Computed values

With a fit to the RPA's screening (on r²SCAN's bands), we obtain for TiSn2O6 [P42/mnm] a screening wave vector of 1.42 Å⁻¹.

With a fit to the RPA's screening (on r²SCAN's bands), we obtain for Al2SiTe [No. 115] a screening wave vector of 1.15 Å⁻¹.

Calculations on ZnAlON [No. 26] with a fit to the RPA's screening (on r²SCAN's bands) yield a screening wave vector of 1.41 Å⁻¹.

Calculations on PdGeS [No. 29] with a fit to the RPA's screening (on r²SCAN's bands) yield a screening wave vector of 1.36 Å⁻¹.